Computed values

NiBTe3 (space group #163); r2SCAN+rVV10; net magnetic moment μ: 0.0 Bohr magnetons per atom
Bi2ZrO5 (space group #14); r2SCAN+rVV10; volume: 15 Å³/atom
CuCd3Os4O14 (space group #5); r2SCAN+U; volume: 12 Å³/atom
MgNiZrO4 (space group #13); r2SCAN+U; largest site-resolved magnetic moment: 1.67 Bohr magnetons; saturation magnetisation μ_0M_s: 0.00 T; magnetic energy difference ΔE = E_other − EFM (lowest-energy other order): -2 meV per magnetic atom
Ga3C (space group #5); PET-MAD, harmonic, on a structure that the potential relaxed and DFT didn't; frequency of the softest zone-centre optic mode with a machine-learning interatomic potential (negative when imaginary): -18 cm^-1; ω_max(Γ) (MLIP, no LO-TO splitting): 1494 cm^-1; lowest vibrational wavenumber among modes that double the unit cell (machine-learned force field, negative when imaginary): -17 cm^-1; maximum phonon frequency (machine-learning potential): 1521 cm^-1
TaMn2Fe6 (space group #44); r2SCAN; G: 93 GPa; elastic modulus: 232 GPa
TiPt3Sb5 (space group #14); r2SCAN+rVV10; density: 10.61 g cm⁻³; energy relative to the most stable decomposition products: 89 meV per atom; atomization energy per atom: 4.70 eV per atom; DOS at the Fermi level: 0.16 per eV per atom
MoCo3Ni3 (space group P21/m); r2SCAN; formation energy: 0.0 eV per atom
FeBrCl2 (space group C2/c); r2SCAN+U+rVV10; volume: 27 Å³/atom
HfNbMn3Zn (space group #186), (20-23) surface plane; r2SCAN; specific surface energy: 2.3 J/m²
Bi2V2O7 (space group #9); r2SCAN+U; volume: 13 Å³/atom
GdRuO4 (space group Pca21); r2SCAN; largest altermagnetic splitting between spin-up and spin-down bands: 0.12 eV; average altermagnetic (AM) splitting of opposite-spin bands: 0.020 eV; energy of the lowest non-altermagnetic order relative to the lowest altermagnetic order: 2.9 meV per magnetic atom
La2ScGa (space group I4/mmm); r2SCAN; volume: 31 Å³/atom
YAg2ScO4 (space group Pbcn); r2SCAN; formation energy: -2.5 eV per atom
Al2WO6 (space group #60); r2SCAN+U; density: 6.33 g cm⁻³; energy relative to the most stable decomposition products: 59 meV per atom
CuSi2 (space group I-4m2); r2SCAN; volume: 17 Å³/atom
ReO3-type aluminium fluoride; DD-r2SCANH; computed energy gap: 14.7 eV [lab value: AlF3 (R-3c): band gap = 11.0 eV (approximate value)]
Ga3AlO3 (space group #36); r2SCAN; formation energy: -1.6 eV per atom
CuGaGeP3 (space group C2); r2SCAN+rVV10; formation energy: -0.2 eV per atom
Li2Y2FeS5 (space group #12); r2SCAN; volume: 19 Å³/atom
MgAlVO4 (space group Imma); r2SCAN (remark: the magnetic order is undecided); net magnetic moment μ: 0.0 Bohr magnetons per atom
ScSbF6 (space group #4); r2SCAN+rVV10; density: 3.80 g cm⁻³; energy relative to the most stable decomposition products: 27 meV per atom; atomization energy per atom: 4.91 eV per atom
BaTi5GaN2 (space group #57); r2SCAN; volume: 19 Å³/atom
KFe2Ge3O8(OH)3 (space group #176); r2SCAN+U; bulk elastic modulus: 133 GPa
Ba2HfNbTe6 (space group P3); r2SCAN; density: 6.27 g cm⁻³; energy relative to the most stable decomposition products: 62 meV per atom; atomization energy per atom: 4.30 eV per atom
Mg2HgO3 (space group #2); r2SCAN+rVV10; formation energy: -2.1 eV per atom
CrGa (space group #62); r2SCAN; net magnetic moment μ: 0.0 Bohr magnetons per atom
BaZn4O5 (space group I-4); r2SCAN; formation energy: -1.8 eV per atom
X1-gadolinium oxyorthosilicate; r2SCAN (remark: the magnetic order is undecided); largest site-resolved magnetic moment: 6.87 Bohr magnetons; saturation magnetisation μ_0M_s: 0.00 T; magnetic energy difference ΔE = E_other − EFM (lowest-energy other order): -2 meV per magnetic atom
ZnGaSnSb3 (space group #107); r2SCAN+rVV10; volume: 25 Å³/atom
BiCu4O4 (space group #1); r2SCAN+rVV10; largest site-resolved magnetic moment: 0.59 Bohr magnetons; saturation magnetisation μ_0M_s: 0.00 T; magnitude of the spin polarisation P at the Fermi energy: 0.00 %; magnetic energy difference ΔE = E_other − EFM (lowest-energy other order): -51 meV per magnetic atom
Ta3Te5 (space group #12); r2SCAN+rVV10; volume: 27 Å³/atom